## tetragonal Mg₂ScCu₃ (P4/mmm), lattice parameters set to Mg₂ScPd₃ values
HSE results
remark: without LO-TO splitting
top zone-centre optical mode: 278 cm^-1

## LiNa2BiCl6 (R3)
GGA-PBEsol results
remark: without LO-TO splitting
top zone-centre optical mode: 252 cm^-1